crystal	space group	functional	remark	ΔE_mix vs. Pm-3m MnNi3 and Pm-3m SnNi3 [meV/atom]
Ni6SnMn	Fm-3m	rSCAN	doubtful: it includes the strain energy of another functional's geometry	38.40